DFT results

- aqueous [Ta(C2H4NO2)(OH)4], distorted octahedral, singlet, ligand bound by 1 O on N and 1 carbonyl O, protonated at amide N; ligand, in any protonation state: acetohydroxamate: B3LYP-D4/C-PCM with no outer waters bond length from Ta to the ligand's O on N 2.127 Å, bond length from Ta to the ligand's carbonyl O 2.151 Å, shortest tantalum–hydroxide bond length 1.911 Å, longest Ta–OH bond length 1.965 Å